Simulation summary

RuMgSc2 in Fm-3m
functional: r2SCAN
density: 4.79 g/cm³
energy above competing phases: 122 meV/atom
cohesive energy: 4.32 eV/atom
states at Fermi level: 0.66 per eV per atom

1T-TiSe2
functional: optB86b-vdW
density: 5.31 g/cm³
states at Fermi level: 0.31 per eV per atom
lab value: density = 5.26 g/cm³ (hexagonal)